DFT results

When a C atom (in C5H5; bonded to H and 2 C, and to Cu of the surface; one of 4 alike) of reacted MgCp2 (split into C5H5Mg (on Cu) and C5H5 (on Cu)) on clean Cu(100) surface (adsorption density 0.99 nm⁻²) is calculated with r2SCAN ΔSCF on r2SCAN+rVV10 geometries (remark: its lab check passed, but had no case like this; other products may be lower), the C 1s binding energy (referenced to the Fermi level, calibrated to one measured line) is 284.15 eV. When a C atom (in C6H14N; bonded to 3 H and C; one of 4 alike) of the adsorbed product of the step SiH3(NiPr2) → SiH3* + NiPr2* on clean Co(0001) surface (adsorption density 1.19 nm⁻²) is calculated with PBEsol ΔSCF on r2SCAN+rVV10 geometries (remark: its lab check passed, but had no case like this; the product may have lower forms), the C 1s binding energy (referenced to the Fermi level, calibrated to one measured line) is 284.41 eV. We ran PBEsol ΔSCF on r2SCAN+rVV10 geometries on a C atom (in C2H6N; bonded to 3 H and N; one of 2 alike) of the adsorbed product of the step Hf(NMe2)4 → Hf(NMe2)3* + NMe2* on clean Pt(111) surface (adsorption density 0.94 nm⁻²) (remark: its lab check passed, but had no case like this; the program warned about the relaxation's electronic state; the product may have lower forms) and found that its C 1s binding energy (referenced to the Fermi level, calibrated to one measured line) is 284.82 eV. We ran PBEsol ΔSCF on r2SCAN+rVV10 geometries on a C atom (bonded to 3 H and C; one of 6 alike) of intact adsorbed SiH2(NHtBu)2 on bare monoclinic ZrO2(-111) (coverage 0.75 per nm²) (remark: its lab check passed, but had no case like this) and found that its BE(C 1s) relative to E_vac of the surface prior to adsorption (single-line experimental calibration) is 289.82 eV. When a C atom (bonded to H, N and 2 C; one of 2 alike) of intact adsorbed SiH3(NiPr2) on TiSi2(001) (Strukturbericht C54, clean surface) (adsorption density 0.64 nm⁻²) is calculated with PBEsol ΔSCF on r2SCAN+rVV10 geometries (remark: its lab check passed, but had no case like this; the thin slab distorts; the surface is metastable, as it has a lower form; a bond of the surface opens; the hole is probably overscreened in this small cell; a charge-transfer final state, so the main line may lie higher), the C 1s binding energy (referenced to the Fermi level, calibrated to one measured line) is 286.18 eV. We ran r2SCAN ΔSCF on r2SCAN+rVV10 geometries on a C atom (in C4H12NSi; bonded to 3 H and Si) of reacted SiMe2(NMe2)2 (split into C4H12NSi (on Ta) and C2H6N (on Ta)) on bare θ-TaN(0001), ending in Ta (adsorption density 1.12 nm⁻²) (remark: its lab check passed, but had no case like this; the surface is metastable, as it has a lower form; other products may be lower; the hole is probably overscreened in this small cell) and found that its C 1s binding energy (referenced to the Fermi level, calibrated to one measured line) is 284.43 eV. When a C atom (bonded to H and 2 C; one of 5 alike) of intact adsorbed aniline on hydroxylated monoclinic HfO2(-111), with 2.3 terminal OH, 2.3 bridging OH and 2.3 H2O per nm² (coverage 0.76 per nm²) is calculated with HSE06 ΔSCF on r2SCAN+rVV10 geometries (remark: its lab check passed, but had no case like this), the BE(C 1s) relative to E_vac of the surface prior to adsorption (single-line experimental calibration) is 289.92 eV. We ran r2SCAN ΔSCF on r2SCAN+rVV10 geometries on a C atom (in C4H10GaO3; bonded to 2 H, C and Ga) of the adsorbed product of the step O-GaEt2* + O3 → O-GaEt(OOOEt)* (earlier: GaEt3 binds at O-H and loses Et as C2H6) on (101) face of alpha-cristobalite SiO2 carrying 4.9 hydroxyls per square nanometre as single silanols (adsorption density 0.61 nm⁻²) (remark: its lab check passed, but had no case like this; the product may have lower forms) and found that its BE(C 1s) relative to E_vac of the surface prior to adsorption (single-line experimental calibration) is 289.83 eV.